Computed values

gaseous Fe(iPr-amd)2, iPr-amd: N,N'-diisopropylacetamidinato | PBE0-D3(BJ) | permanent dipole moment: 0.05 D | HOMO energy level: -4.99 eV | calculated HOMO/LUMO gap, ΔE_H-L: 4.72 eV | ZPE correction to the electronic energy: 1279.6 kJ mol⁻¹ | standard molar entropy S°_m(298 K): 768 J/(mol K) | strongest IR band position (harmonic): 1565 cm⁻¹
aqueous cleavage of the In-O bond of In(OH)2(H2O)-OSn(OH)3 (a cluster model of an oxide of In, Ga, Zn or Sn, such as IGZO or ITO) by H2O2 (keeping its O-O bond), 3 extra explicit H2O, [etchant] = 1 M, incoming ligand coordinates to the metal first | PBE0-D3(BJ)/SMD//B3LYP-D4 (remark: this method missed its lab check; includes the metal's uptake of water; the metal may hold too few waters; forms with a further bridge, which can be much lower, were left out) | G(reactant complex) − G(separated reactants) at 25 °C: -57.1 kJ mol⁻¹ | ΔG_TS1 relative to the sum of the isolated reactants (In–O bond making, T = 25 °C): -46.2 kJ mol⁻¹ | G_rel of the 1st intermediate (intact bond, new metal-bound group other than H2O, T = 25 °C, referenced to separated reactants): -58.5 kJ mol⁻¹ | Gibbs free energy of TS2 (2 H transfers) relative to the separated reactants at 25 °C: -53.2 kJ mol⁻¹ | G(INT2) − G(separated reactants) at 25 °C (bond intact, new non-aqua ligand on the metal): -62.1 kJ mol⁻¹ | G(TS3, In-O breaking) − ΣG(isolated reactants) at 25 °C: -27.3 kJ mol⁻¹
cubic Si (space group No. 227), [100] tensile test at a constant confining pressure of 4 GPa, other stresses relaxed, stress and strain measured from the hydrostatically compressed state | DFT-r2SCAN | transverse strain along [010] at 1% tensile strain: -0.3 % | transverse strain along [010] at 2.5% tensile strain: -0.7 % | transverse strain along [010] at 5% tensile strain: -1.4 % | transverse strain along [010] at 7.5% tensile strain: -1.9 % | transverse strain along [010] at 10% tensile strain: -2.5 % | transverse strain along [010] at 12.5% tensile strain: -2.9 %
F-covered α-cristobalite SiO2(101), 4.9 F per nm², etch step (*O)3SiF + F(g) → (*O)2SiF2 + *O• (F• breaking the Si-O back bond, from the Si side), cell area 1.63 nm² | r2SCAN+rVV10 | zero-point energy contribution to the activation energy from the adsorbed state: -0.01 eV | zero-point energy correction to the transition-state energy, relative to the separated reactants: 0.01 eV | zero-point energy contribution to the adsorption energy prior to reaction: 0.02 eV | zero-point energy correction to the reaction energy, from separated reactants to product: 0.01 eV
gaseous TiMeF, name: fluoro(methyl)titanium | ωB97M-V//ωB97X-D3(BJ) | Ti 4s character of the added electron's orbital in the geometry-optimised anion: 57 % | Ti 3d character of the added electron's orbital in the geometry-optimised anion: 23 % | portion of the geometry-optimised anion's extra-electron orbital falling outside the shells occupied in the free atoms: 17 % | rms radius of the added electron's orbital at the anion equilibrium geometry: 2.5 Å
Y substituting for Hf paired with an O vacancy at the 180° domain wall on (100) in polar orthorhombic (Pca2₁) Hf0.5Zr0.5O2, opposite tetragonal pattern in the two domains, no polar-layer offset, cation species alternating plane by plane along [001], defect complex of charge +1 at fractional coordinates (0, 0, 0) and (0.25, -0.25, 0.25) of the nonpolar parent phase, 3-fold oxygen site, one complex per 51 Å² of wall | r2SCAN on r2SCAN+rVV10 geometries (remark: not checked against measurements; the wall slides freely from some places; uncorrected for its images' field, which can attract the wall) | defect binding energy at the domain wall, where positive values favor binding: 1.319 eV
O at an interstitial site in amorphous In-Ga oxide (In:Ga = 1:5 at. ratio), at a site where it rests at charge 0 as a peroxide ion, with O bonded to Ga at 1.96 Å, Ga at 1.98 Å, and O bonded to In at 2.06 Å, In at 2.26 Å | DD-PBE0 (remark: a learned potential made the glass; not checked against measurements, and a related check on crystals missed; a single hole may be bound too weakly; one site in one model) | effective Hubbard correlation energy U of the defect: -0.90 eV
bare tungsten(110), tetraisopropoxohafnium adsorbed on a full inhibitor layer of butanethiol (bound by BuSH → C4H9* + S* + ½ H2; 2.7 per nm²), supercell area of 1.48 nm² | r2SCAN+rVV10 | closest approach of the molecule's O to any inhibitor H atom: 2.38 Å | z(Hf, precursor) − z(top heavy atom, undisturbed layer): 2.1 Å | net Bader charge on the adsorbed molecule: 0.00 e
sinoite (Si2N2O), substitutional Fe on the Si site (Fe_Si), charge +1, spin 3/2, about C1 symmetry, nucleus: N with 2 Si at 1.74 to 1.76 Å and 1 Fe at 1.80 Å, 1.8 Å from the atom with the most spin | r2SCAN on HSE06 geometries (remark: the ground state is unsure; in a test radical the isotropic part was over 25% off the all-electron value) | ¹⁴N Fermi contact hyperfine constant: 1.41 MHz | ¹⁴N dipolar HFCC A_dip (A∥ = A_iso + 2A_dip): 2.99 MHz
gaseous SbMe2(NEt2) | PBE0-D3(BJ) | d_min(Sb-C), central atom to ligand: 2.149 Å | maximum Sb-C distance between the central atom and its ligands: 2.161 Å | Sb-N bond distance, center to ligand: 2.028 Å | intrinsic atomic orbital partial charge on the central antimony: 0.87 e | atoms-in-molecules (AIM) charge of the central Sb atom: 1.28 e
wurtzite AlN (space group P63mc), O on N's site next to O on N's site, charge 0 | DFT-r2SCAN (remark: such values missed their lab check, which had only other elements) | initial-state chemical shift of the aluminum 2p binding energy, referenced to the perfect lattice, for the atom with the higher value of 2 distinct kinds lying 3.0 Å from the centre of the defect: 0.32 eV | initial-state shift in Al 2p core-electron binding energy (ΔCEBE) from its perfect-crystal value, for a single atom 4.0 Å from the defect center: -0.65 eV
gas-phase dissociation Si(NHMe)⁺ → Si⁺ + NHMe | ωB97M-V//ωB97X-D3(BJ) (remark: not checked against measurements) | D(0 K): 5.64 eV
amorphous Ga-Zn oxide (Ga:Zn = 1:2), O atom (bonded to 1 Ga and 2 Zn; 3.21 Å from the defect) at an O vacancy (charge +2; the missing O was bonded to 4 Zn; nearest metals Zn at 2.1 Å, Zn at 2.4 Å, Zn at 2.5 Å, Zn at 2.9 Å and Ga at 3.0 Å) | HSE06 on r2SCAN geometries (remark: such values missed their lab check; a learned potential made the glass; includes a lasting rearrangement of the glass) | oxygen-17 quadrupolar coupling C_Q: 5.12 MHz
amorphous In-Ga-Zn oxide (In:Ga:Zn = 2:1:3), Ga atom (bonded to 5 O; 3.15 Å from the defect) at an O vacancy holding two H (charge +2; as one H on metal and a hydroxyl; the missing O was bonded to 1 In and 3 Zn; nearest metals Zn at 1.7 Å, Zn at 2.2 Å, Zn at 2.2 Å, In at 2.5 Å and Zn at 3.0 Å) | DFT-r2SCAN (remark: such values missed their lab check; a learned potential made the glass) | C_Q(⁷¹Ga): 7.6 MHz | EFG tensor asymmetry: 0.32
one W atom on free-standing monolayer h-BN with a six-atom hole (one ring), in its adsorbed configuration | r2SCAN+rVV10 (remark: this method missed its lab check) | atom–sheet distance, measured from the sheet's mid-plane: 0.00 Å
gaseous RuH(PhEt)Cl, PhEt: ethylbenzene | ωB97X-D3(BJ) | permanent dipole moment: 6.15 D
amorphous Ga-Zn-O with Ga:Zn = 5:1, O atom (bonded to 3 Ga; 3.36 Å from the defect) at interstitial H (charge +1; as a hydroxyl; nearest metals Ga at 2.4 Å, Ga at 2.6 Å, Ga at 2.6 Å, Ga at 2.8 Å and Ga at 3.4 Å) | HSE06 on r2SCAN geometries (remark: such values missed their lab check; a learned potential made the glass; includes a lasting rearrangement of the glass) | oxygen-17 quadrupolar coupling C_Q: 5.06 MHz
β-Si3N4(0001) with surface group densities of 6.0 nm⁻² for NH2 and 6.0 nm⁻² for NH, etch step (*N)2(*NH)Si(SH) + H2O(g) → (*N)2Si(OH)(SH)···*NH2 (H2O adding across the Si-N back bond (to *NH)), in-plane cell area of 1.50 nm² | transition-state theory on HSE06-D3(BJ)//r2SCAN+rVV10 with a ωB97M-V cluster correction (remark: r2SCAN+rVV10 missed its lab check on barriers) | log₁₀ of the barrier-crossing rate (s⁻¹ per free site) from the gas phase at 25 °C and 1 Torr: -24.3 | log₁₀ of the barrier-crossing rate (s⁻¹ per free site) from the gas phase at 250 °C and 1 Torr: -13.2 | log₁₀ of the barrier-crossing rate (s⁻¹ per free site) from the gas phase at 600 °C and 1 Torr: -7.2 | decadic logarithm of the barrier-crossing rate constant in s⁻¹ from the adsorbed state at 25 °C: -19.8 | decadic logarithm of the barrier-crossing rate constant in s⁻¹ from the adsorbed state at 250 °C: -6.2 | decadic logarithm of the barrier-crossing rate constant in s⁻¹ from the adsorbed state at 600 °C: 0.9
gaseous Nb(O)H2⁻, triplet, anion of: dihydridooxoniobium | r2SCAN-D4//ωB97X-D3(BJ) (remark: the singlet is spin-contaminated, so the true gap is probably about twice this) | ΔE_elec(singlet − triplet): 0.10 eV
monoclinic CuAl (space group No. 12), hop of a host Al atom into an adjacent Al vacancy, Al(2d) → Al(4i), d = 2.88 Å, Δr = (-0.12, 0, -0.5) in fractional coordinates, final site with shortest bond to Cu of 2.50 Å, monoclinic angle β = 125° | PBEsol + a wind-force scattering model (remark: the same calculation in r2SCAN missed its lab check) | wind effective valence times resistivity, K, with the current parallel to the atomic jump (negative sign for a wind force along the electron flow): -52 μΩ cm
orthorhombic NiSi (space group No. 62), self-supporting film (orientation (010), thickness 2.34 nm), number of atomic layers: 14, T: 300 K, transport axis: [001] | PBEsol on rescaled r2SCAN geometries (remark: not checked against measurements) | ballistic-limit G/W: 12.7 G₀/nm | ballistic conductance per unit area: 0.422 ×10¹⁵ S/m² | area-normalized ballistic conductance relative to bulk: 0.826 | conductivity relative to bulk at the same constant relaxation time: 0.589
gas-phase reaction TiCl3(Me-amd) → TiCl2(Me-amd) + Cl, Me-amd: N,N'-dimethylacetamidinato | PBE0-D3(BJ) | enthalpy of bond dissociation at 298 K: 322.4 kJ mol⁻¹ | ΔS_rxn at 298 K and 1 bar: 131 J/(mol K)
ion-pair production in the gas phase (e + HCOOH → HCO⁺ + OH⁻ + e), parent molecule: formic acid | B2GP-PLYP-D3(BJ)//ωB97X-D3(BJ) (remark: not checked against measurements) | thermochemical reaction threshold ΔE(0 K): 11.00 eV
a C dangling bond (backed by three Si) with added F near the interface of SiO2 on the polar faces of 4H-SiC (model 3), 0.9 Å into the 4H-SiC from interface 2, the C face, (000-1), of 4H-SiC against SiO2 | DFT-HSE06 (remark: one site in one model) | net magnetic moment (spin only) in charge state 0: 0.00 μB | d_min of the F atom (bond to C, q = 0): 1.427 Å | partial charge of the fluorine atom from intrinsic atomic orbitals, charge state 0: -0.33 e
cyclo[CH2CH2CH2CH2CHCH] adsorbed on Si-terminated Mo3Si(110) | r2SCAN+rVV10//rev-vdW-DF2 (remark: the same calculation in rev-vdW-DF2 missed its lab check on binding energies) | harmonic-oscillator adsorption free energy at 10 Pa, 200 °C: 0.53 eV | harmonic-oscillator adsorption free energy at 10 Pa, 300 °C: 0.77 eV | harmonic-oscillator adsorption free energy at 10 Pa, 400 °C: 1.01 eV
Bi adatom on free-standing 1L 1H-MoSe2 with a V_Mo + 3V_Se defect complex of adjacent sites, cut from the upper face, adsorption site on approach from below | r2SCAN+rVV10 | net atomic charge of Bi from Bader analysis: 0.46 e | Hirshfeld moment on Bi: 0.07 μB | total magnetization: 1 μB | shortest Bi-Mo distance: 2.83 Å
cubic Rb2SbBr6 (space group No. 225), crystal structure from r2SCAN | r2SCAN+SOC + Boltzmann transport with a constant relaxation time (remark: the same calculation in r2SCAN missed its lab check on Hall coefficients for a constant mean free path; without dispersion, so weakly bound layers or chains may lie too far apart) | low-field ordinary Hall constant at 295 K (positive if hole-like): -10.3 ×10⁻¹⁰ m³/C
gaseous Zn(iPr)⁻, singlet, anion of: isopropylzinc | ωB97X-D3(BJ) | stockholder (Hirshfeld) charge on Zn: -0.41 e | Hirshfeld charge on the isopropyl group: -0.59 e
Si(OH)F2–CH3 molecule in water, reactant state, dash marks the bond to be attacked | B3LYP-D4/C-PCM | distance between the central Si and the leaving C: 1.822 Å
hydrogen-covered (100) face of Si0.5Ge0.5 (2×1 phase, one H bound to each dimer atom), band of the Si-H stretch of SiH bonded to two Ge and Si (one mode per cell) at the reacting site before the step Si-H* + MoO2Cl2 → Si-MoO2Cl* + HCl, simulation cell of 1.2 nm² | rev-vdW-DF2 (remark: one random arrangement of the alloy) | harmonic normal-mode frequency: 2079 cm⁻¹
α-Al2O3 (space group R-3c), interstitial O next to interstitial O, charge +1, spin 1/2, about C1 symmetry, nucleus: O with 4 Al at 1.84 to 2.05 Å, 2.25 Å from the atom with the most spin | DD-PBE0 on HSE06 geometries | ¹⁷O A_iso: -26.7 MHz | axial component of the ¹⁷O hyperfine tensor, (A∥ − A_iso)/2: -15.3 MHz | ¹⁷O quadrupolar coupling constant C_Q: 2.15 MHz | site spin magnetisation (Voronoi-cell integration): 0.083 electrons
amorphous In-Zn-O with In:Zn = 5:1, O atom (bonded to 2 In and 2 Zn; 3.01 Å from the defect) at an O vacancy holding two H (charge 0; as two H on metals; the missing O was bonded to 4 In and 1 Zn; nearest metals Zn at 1.7 Å, In at 2.4 Å, In at 2.6 Å, In at 2.7 Å and In at 2.7 Å) | LAK on r2SCAN geometries (remark: such values missed their lab check; a learned potential made the glass) | oxygen-17 quadrupolar coupling C_Q: -1.79 MHz